Computed values

According to PBEsol, fully quasi-harmonic, Hf2NbB4N (space group P63/mmc) has a mean linear thermal expansion at 300 K in the full quasi-harmonic approximation by PBEsol of 5.5 10⁻⁶/K.
According to PBEsol, fully quasi-harmonic, calcite-type ScBO3 (space group R-3c) has a mean linear thermal expansion at 300 K in the full quasi-harmonic approximation by PBEsol of 5.3 10⁻⁶/K. As measured, it has a linear thermal expansion coefficient of 9.72 10⁻⁶/K (calcite type, along c, 298 K).
According to PBEsol, fully quasi-harmonic, Cs2KRhF6 (space group Fm-3m) has a mean linear thermal expansion at 300 K in the full quasi-harmonic approximation by PBEsol of 38.7 10⁻⁶/K.
At the DFT (PBEsol) level, Y6NiI10 (space group P-1, #2) shows a mean linear thermal expansion at 300 K in the full quasi-harmonic approximation by PBEsol of 28.9 10⁻⁶/K and a share of the other modes' expansion at 300 K that stiffening modes cancel, by PBEsol of 0.0 %.
At the PBEsol, fully quasi-harmonic level, zircon-type ScPO4 shows a mean linear thermal expansion at 300 K in the full quasi-harmonic approximation by PBEsol of 5.6 10⁻⁶/K. In experiments on it, the linear thermal expansion coefficient is 5.5 10⁻⁶/K (zircon, 293 to 1473 K, average over axes, high-temperature XRD).
At the DFT (PBEsol) level, Lu2ZnZrO6 (space group Cmc21, #36) shows a mean linear thermal expansion at 300 K in the full quasi-harmonic approximation by PBEsol of 8.5 10⁻⁶/K and a share of the positive part of the expansion at 300 K that modes with a negative Grüneisen parameter cancel, by PBEsol of 0.0 %.
At the PBEsol, fully quasi-harmonic level, AcTaO4 (space group C2/c, #15) shows a mean linear thermal expansion at 300 K in the full quasi-harmonic approximation by PBEsol of 11.8 10⁻⁶/K.
At the PBEsol, fully quasi-harmonic level, Co2BeSi (space group Fm-3m, #225) shows a mean linear thermal expansion at 300 K in the full quasi-harmonic approximation by PBEsol of 9.1 10⁻⁶/K.
According to DFT (PBEsol), PaGe3 (space group Pm-3m, #221) has a mean linear thermal expansion at 300 K in the full quasi-harmonic approximation by PBEsol of 12.0 10⁻⁶/K and a share of the other modes' expansion at 300 K that stiffening modes cancel, by PBEsol of 0.0 %.
According to DFT (PBEsol), Ba2Al6S11 (space group P1, #1) has a mean linear thermal expansion at 300 K in the full quasi-harmonic approximation by PBEsol of 12.3 10⁻⁶/K and a share of the positive part of the expansion at 300 K that modes with a negative Grüneisen parameter cancel, by PBEsol of 0.0 %.
At the PBEsol, fully quasi-harmonic level, In2Ti3TeO12 (space group C2) shows a mean linear thermal expansion at 300 K in the full quasi-harmonic approximation by PBEsol of 6.6 10⁻⁶/K.